Ba2 Bi1 (Pnma, no. 62) / r2SCAN+rVV10 / absolute value of the spin moment μS at the Ba site (SOC included): 0.16 μ_B / total spin magnetic moment with spin-orbit coupling: 0.97 μB per formula unit
Fe4 Mg1 Ta1 (F-43m, no. 216) / r2SCAN meta-GGA / plasma energy ħω_p: 3.32 eV / Fermi velocity vF (rms): 3.79 ×10⁵ m/s / bulk resistivity × electron mean free path: 18.5 ×10⁻¹⁶ Ω m² / charge-current spin polarization Pj: 48 %
Rh3 Sb1 (P6_3/mmc, no. 194) / r2SCAN meta-GGA / mean atoms-in-molecules (AIM) basin volume for Rh: 15.0 Å³ / mean atoms-in-molecules (AIM) basin volume for Sb: 15.7 Å³
Ca1 Rh1 Sb1 (Pnma, no. 62) / r2SCAN meta-GGA / Ca 3d partial density of states at the Fermi level per eV per Ca atom: 0.30 / Rh 4d partial density of states at the Fermi level per eV per Rh atom: 0.70 / Sb 5s partial density of states at the Fermi level per eV per Sb atom: 0.038 / Sb 5p partial density of states at the Fermi level per eV per Sb atom: 0.51
Ba1 Pb3 (R-3m, no. 166) / r2SCAN meta-GGA / enthalpy of formation: -0.49 eV per atom; vs lab value: formation enthalpy = -176 kJ/mol
As2 Au1 La1 (Pnma, no. 62) / r2SCAN meta-GGA / centre of gravity of the occupied As 4s states with respect to the Fermi energy: -10.72 eV / 4p orbital population per As atom (occupied states): 3.6 / centre of gravity of the occupied As 4p states with respect to the Fermi energy: -2.83 eV
Al3 La2 Sn3 (Pmmm, no. 47) / r2SCAN meta-GGA / imaginary part of the interband dielectric function at 0.5 eV: 71 / imaginary part of the interband dielectric function at 0.75 eV: 57 / imaginary part of the interband dielectric function at 1 eV: 51 / imaginary part of the interband dielectric function at 1.25 eV: 40 / imaginary part of the interband dielectric function at 1.5 eV: 34 / imaginary part of the interband dielectric function at 2 eV: 20
ilmenite NiTiO3 (R-3) / r2SCAN+U / electron effective mass in the ab plane: 4.2 m_e / electron effective mass along the c axis: 22 m_e
SrCo2SbF8 (P-1) / r2SCAN+U / stiffness matrix element C45: -6.8 GPa / stiffness matrix element C46: -1.3 GPa / stiffness matrix element C56: 1.1 GPa
Li2 Pb1 Pd2 Sc2 Sn1 (P-4m2, no. 115) / r2SCAN meta-GGA / minimum palladium–tin bond distance d_min: 2.79 Å / minimum scandium–palladium bond distance d_min: 2.79 Å / minimum lithium–scandium bond distance d_min: 2.81 Å / minimum lithium–lead bond distance d_min: 2.85 Å
BaNb2O6 (Pbam) / r2SCAN meta-GGA / bulk modulus (K): 117 GPa
O1 Sn1 Sr1 Te1 (Pnma, no. 62) / r2SCAN+rVV10 / EFG Vzz (O): 6.50 ×10²¹ V/m² / EFG asymmetry parameter η at the O site: 0.11 / abs(CQ) for O: 4.03 MHz / highest-frequency O NQR line: 1.20 MHz / EFG Vzz (Te): -15.8 ×10²¹ V/m² / EFG asymmetry parameter η at the Te site: 0.28
B5 La2 (C2/c, no. 15) / r2SCAN meta-GGA / density of states at the Fermi level: 0.27 per eV per atom
La2 Na1 O6 W1 (P2_1/c, no. 14) / r2SCAN+U shifted to the HSE06 gap / calculated optical absorption onset relative to Eg: 0.11 eV / direct optical absorption onset E_onset at 10 μm⁻¹: 3.32 eV / linear absorption coefficient (direct transitions, 589 nm): 0.046 per μm / photovoltaic efficiency limit of a 0.5 μm film from direct optical transitions: 13.2 %
Ca1 In3 Pd4 (P4/mmm, no. 123) / r2SCAN meta-GGA / reflectivity (450 nm): 45 % / reflectivity (550 nm): 52 % / reflectivity (633 nm): 50 % / reflectivity (650 nm): 51 %
Cl9 K3 Mg2 Pu1 (C2/m, no. 12) / r2SCAN+rVV10 / V/N: 27.3 A^3/atom